{"formula": "reaction Hf(MeCp)2(NH)* → Hf(MeCp)2N* + H* on Hf/N-terminated HfN(100)", "xc": "rev-vdW-DF2", "remark": "this method missed its lab check; an adsorbate's ring lies on the surface, and has nearly left its metal", "forward barrier Ea,fwd, referenced to the adsorbed reactant [eV]": 1.77}
{"formula": "SiH3CH2CHCH2_ad → CH2CHCH2_ad + SiH3_ad on NiSi(010) (Ni/Si-term., b < a < c)", "xc": "RPBE//rev-vdW-DF2", "remark": "a much lower path may exist", "forward barrier Ea,fwd, referenced to the adsorbed reactant [eV]": 1.37, "Ea,app (from the gas-phase reactant) [eV]": -0.02}
{"formula": "H-transfer step from adsorbed SiHBr2 to the W(110) surface, SiHBr2* → SiBr2* + H*", "xc": "optB88-vdW//rev-vdW-DF2", "remark": "the same calculation in rev-vdW-DF2 missed its lab check; a reactant or product has no intact minimum; further bonds break past the saddle", "forward barrier Ea,fwd, referenced to the adsorbed reactant [eV]": 0.13}
{"formula": "H2(ads) → 2 H(ads) on Cp-covered Mo(321) (2.4 Cp nm⁻²)", "case": "in-plane cell area 1.67 nm²", "xc": "r2SCAN+rVV10//rev-vdW-DF2", "remark": "the same calculation in rev-vdW-DF2 missed its lab check on clean surfaces' barriers; the layer has a lower arrangement that the search missed", "forward barrier Ea,fwd, referenced to the adsorbed reactant [eV]": 0.12, "transition-state energy relative to the separately adsorbed products [eV]": 1.15, "Ea,app (from the gas-phase reactant) [eV]": -0.45}
{"formula": "reaction HI* → H* + I* on Rh(111) precovered with 1.9 acac per nm²", "case": "1.57 nm² cell, acac: acetylacetonate", "xc": "optB88-vdW//rev-vdW-DF2", "remark": "the same calculation in rev-vdW-DF2 missed its lab check on clean surfaces' barriers; the saddle is mainly another motion than the bond's breaking", "forward barrier Ea,fwd, referenced to the adsorbed reactant [eV]": 0.05, "transition-state energy relative to the separately adsorbed products [eV]": 1.96}
{"formula": "SiH3CH3* → SiH2CH3* + H* on Br-precovered, Si-terminated tetragonal WSi2(112) (6.4 Br/nm²)", "case": "in-plane cell area 1.24 nm²", "xc": "optB88-vdW//rev-vdW-DF2", "remark": "the same calculation in rev-vdW-DF2 missed its lab check on clean surfaces' barriers; the surface itself rearranges; the layer has a lower arrangement that the search missed", "forward barrier Ea,fwd, referenced to the adsorbed reactant [eV]": 1.04}
{"formula": "reaction Ir(Me-amd)(CO)2* → Ir(CH3NC(CH3)NCH2)(CO)2* + H* on Ir(111) precovered with 1.9 Me-amd per nm²", "case": "1.61 nm² cell, Me-amd: N,N'-dimethylacetamidinate", "xc": "r2SCAN+rVV10//rev-vdW-DF2", "remark": "the same calculation in rev-vdW-DF2 missed its lab check on clean surfaces' barriers", "forward barrier Ea,fwd, referenced to the adsorbed reactant [eV]": 0.60, "Ea,app (from the gas-phase reactant) [eV]": -3.17, "difference in gas-referenced transition-state energy between the covered and clean surfaces (covered − clean) [eV]": 0.39}
{"formula": "dissociation of adsorbed AlH2(Me-amd) into adsorbed AlH2 and adsorbed Me-amd on Al/Ru-terminated RuAl(110)", "case": "Me-amd: N,N'-dimethylacetamidinate", "xc": "RPBE//rev-vdW-DF2", "remark": "only an estimate, as no saddle converged; further bonds break past the saddle", "forward barrier Ea,fwd, referenced to the adsorbed reactant [eV]": 2.82, "Ea,app (from the gas-phase reactant) [eV]": -0.24}